We ran r2SCAN meta-GGA on the (10-10) facet of Hf2TiC3 (hafnium titanium carbide) [P-3m1, #164] (11.1 Å slab) and found that its work function is 3.6 eV.